Simulation summary

| Crystal | Symmetry | Case | Functional | Remark | Result |
|---|---|---|---|---|---|
| Cu$_3$AgGe$_2$S$_4$Te$_2$ | P1, No. 1 | - | PBEsol | - | bulk modulus 70 GPa |
| antiperovskite Sr3SnO | Pm-3m | - | PBEsol | - | volume 26.5 Å³/atom |
| Zr$_2$WC$_2$ | R3m, No. 160 | lattice fixed to that of Ti$_2$WC$_2$ | PBEsol | - | resistivity times mean free path, ρλ (along c) 19.23 10⁻¹⁶ Ω m² |
| BaSi6N8O | Imm2 | -2.4% biaxial strain in the (001) plane | r2SCAN | - | energy relative to the unstrained cell 19.82 meV/atom; mean in-plane stress, positive in tension -11.39 GPa |
| Au$_3$Zn$_2$ | Immm, No. 71 | lattice fixed to that of Au$_3$Cu$_2$ | LDA (VWN) | - | density of states within about 0.2 eV of the Fermi level 0.252 states/eV per atom |
| Ba$_2$RuZnO$_6$ | Fm-3m, No. 225 | -1% [111] uniaxial strain | CHGNet 0.3.0 (machine-learned potential) | not the ground state; without LO-TO splitting | top optical phonon 689 cm-1 |
| Sc$_2$TiO | Cmmm, No. 65 | - | PBEsol | - | lowest optical phonon at the zone centre (negative if imaginary) 190.9 cm⁻¹ |
| LaInTe$_2$ | R3m, No. 160 | -1% [11-20] uniaxial strain | r2SCAN | - | volume 38.1 Å³/atom |
| CaBiAsO$_6$ | P312, No. 149 | under biaxial strain of -0.5% in the (11-20) plane | PBEsol | without LO-TO splitting | top optical phonon 642 cm-1 |
| Al$_4$SnSiTe$_2$ | I-4, No. 82 | - | LDA | - | volume 27.3 Å³/atom |
| MoTaAlC | P-6m2, No. 187 | - | r2SCAN | - | energy of formation -0.40 eV/atom |
| CaZrN$_2$ | R-3m, No. 166 | P = 4.5 GPa | HSE06 | - | calculated smallest direct gap 2.105 eV |
| Ga$_4$AlN$_2$Sb$_3$ | R3m, No. 160 | - | r2SCAN | - | density of states within about 0.2 eV of the Fermi level 0.199 states/eV per atom |
| SbAlPAs | R3m, No. 160 | - | MS-PBEl | - | volume 27.4 Å³/atom |
| Ga$_2$AlNP$_2$ | Imm2, No. 44 | under biaxial strain of -2% in the (001) plane | HSE06 | - | calculated smallest direct gap 0.987 eV |
| Lu4PAsBiSb | P2/m | - | HSE06 | - | bulk modulus 74 GPa |